{"formula": "MgFeRhIr", "sg": "F-43m", "xc": "r²SCAN", "sizes of spin moments (with spin-orbit coupling, Fe) [μB]": 3.41, "sizes of spin moments (with spin-orbit coupling, Rh) [μB]": 0.55, "sizes of spin moments (with spin-orbit coupling, Ir) [μB]": 0.49, "net spin moment (with spin-orbit coupling) [μB per formula unit]": 4.22}
{"formula": "Ti₂MnAu", "sg": "P4/mmm", "xc": "r²SCAN", "log moment slope with log volume": 1.28, "hydrostatic bulk modulus [GPa]": 116}